Simulation summary

MgZn3Se4 (P-43m), Bi_Mg center, an ordered alloy by r2SCAN meta-GGA → Bader charge on Bi for defect charge state q = +1 1.12 e